HSE06 predicts that fluorite-type magnesium fluoride (Fm3̄m) has a calculated minimum vertical gap between the valence and conduction bands of 9.41 eV. In experiments on MgF2 (P42/mnm), the optical gap is 11.8 eV (single crystal).
r2SCAN gives GaCu₃Ca₄ (Pm) a bulk modulus B of 28 GPa.
r2SCAN+rVV10 gives Ta₄CsTe₆ (P1̄) a specific surface energy of the easiest face in its most favourable termination of 0.17 J/m2.
r2SCAN gives K2NiP2 (Cmcm) a D_calc of 2.71 g/cc, a decomposition energy ΔEd (compound minus competing phases) of -35 meV/atom and a cohesive energy of 3.21 eV atom⁻¹.
r2SCAN gives Ga₃Tl₂Li₃K₄F₁₈ (P3̄m1) a cell volume per atom of 13.2 Å³/atom.
HSE06+D3 gives UPb₂O₅ (P2₁/c) a calculated energy band gap of 3.13 eV.
r2SCAN+rVV10 gives Ba₆BiAlB₆O₁₈ (R3̄) a D_calc of 5.38 g/cc, a decomposition energy ΔEd (compound minus competing phases) of 60 meV/atom and a cohesive energy of 6.29 eV atom⁻¹.
the study of doping limits (r2SCAN, against HSE06's band edges) gives MgCdS2 (P-4m2) an n-type doping limit below the conduction band minimum of -0.44 eV, a p-type doping limit above the VBM of 0.28 eV and a minimum of the electron and hole doping limits of -0.44 eV.